{"formula": "monoclinic gallia", "case": "Zr-F pair (Zr_Ga–F_O)", "xc": "DFT-HSE06", "remark": "F_O–Zr_Ga(0) has rearranged away from the named sites; at or just beyond a band edge in HSE06", "(2+/0) level relative to the valence band maximum [eV]": 4.20, "(2+/0) level's depth below the conduction band minimum [eV]": -0.02}
{"formula": "beta-trisilicon tetranitride", "case": "O-Si pair (O_i–Si_N)", "xc": "DFT-HSE06", "remark": "Si_N–O_i can rearrange into a lower defect; shallow levels aren't counted", "minimum stable charge [e]": -3}
{"formula": "Ba3NiNb2O9", "sg": "P-3m1", "case": "neutral Ni vacancy, Ni-rich", "xc": "r2SCAN+U", "defect formation enthalpy ΔHf [eV]": 5.83}
{"formula": "Bi2 Ge1 O5", "sg": "Cmc2_1, orthorhombic", "case": "vacant O site, Wyckoff position 8b at (0.25, 0.01, 0.72), most favourable chemical potential limit for the defect", "xc": "r2SCAN with HSE06 band edges", "remark": "further charges may be stable", "formation energy with the Fermi level at midgap [eV]": 0.25}
{"formula": "Ge1 O5 Sr3", "sg": "P4/ncc, tetragonal", "case": "substitutional Sb on the Ge site", "xc": "r2SCAN with HSE06 band edges", "remark": "further charges may be stable", "ZPL (h⁺ capture at q = -1) [eV]": 2.42, "structural relaxation energy after a defect of charge -1 captures a hole [eV]": 0.98, "average vibrational quantum for hole capture by a center of charge -1 [meV]": 45, "lower limit on the Huang–Rhys factor for hole capture by a center of charge -1": 21.9, "classical energy barrier for hole capture by multiphonon emission at charge -1 [eV]": 0.53, "luminescence band maximum for radiative capture of a hole by the defect with charge -1 [eV]": 1.44}
{"formula": "monoclinic Cr3Se4(100) surface", "sg": "C2/m, monoclinic", "case": "outermost layer Cr, subsurface Se", "xc": "DFT-r2SCAN", "WF [eV]": 5.50}
{"formula": "As1 Ge1 Se1", "sg": "C2/m, monoclinic", "case": "vacant As site, in the growth environment that most promotes this defect", "xc": "r2SCAN+rVV10 with HSE06 band edges", "charge-state +1 formation energy (EF at the VB maximum) [eV]": 1.58, "charge-state 0 formation energy (EF at the VB maximum) [eV]": 1.78, "charge-state -1 formation energy (EF at the VB maximum) [eV]": 2.11, "charge-state -2 formation energy (EF at the VB maximum) [eV]": 3.31, "charge-state -3 formation energy (EF at the VB maximum) [eV]": 5.11}
{"formula": "Hg2 Se1 Te1", "sg": "I-42d, tetragonal", "xc": "r2SCAN+rVV10", "atomic volume [Å³/atom]": 31.8}
{"formula": "Bi2 Fe1 O8 Sb1", "sg": "Cmmm, orthorhombic", "xc": "DFT-r2SCAN", "magnetic moment [μB per atom]": 0.00}
{"formula": "Pt2SnS6", "sg": "C2/m", "case": "Sn vacancy, in the growth that favours it most", "xc": "r2SCAN+rVV10 with HSE06 band edges", "remark": "further charges may be stable", "formation energy with the Fermi level at midgap [eV]": 2.92}
{"formula": "La1 Mg1 O6 Sr1 Ta1", "sg": "Pc, monoclinic", "case": "substitutional Ti on the Ta site", "xc": "r2SCAN with HSE06 band edges", "unpaired electron count at charge +1": 0.00, "unpaired electron count at charge 0": 1, "unpaired electron count at charge -1": 0.00, "unpaired electron count at charge -2": 1}
{"formula": "Ba2LaTaO6", "sg": "C2/m", "case": "(11-1) surface, ending in O over 2 Ba, from the bulk band edges", "xc": "DFT-r2SCAN", "electron affinity (EA) [eV]": -0.08}